Calculated properties

methylated amorphous SiO2 (a model of SiOCH), with 2.8 Si-CH3 and 1.4 OH per nm², HfCl4 adsorbed on a full inhibitor layer of bis(dimethylamino)dimethylsilane (bound by SiMe2(NMe2)2 + H* → SiC4H12N* + C2H7N; 0.7 per nm²), 1.45 nm² cell
functional: ωB97M-V//r²SCAN+rVV10
remark: not checked against measurements; one patch of a glass that a learned potential made; the slab may have a lower form
adsorption energy of the intact molecule, negative when bound: -0.54 eV